[r2SCAN] BeGeN2 (I-42d), at 600 K: 50% quantile of the κL-weighted phonon frequency distribution for a 100 nm grain size = 152 cm-1, 90% quantile of the κL-weighted phonon frequency distribution for a 100 nm grain size = 456 cm-1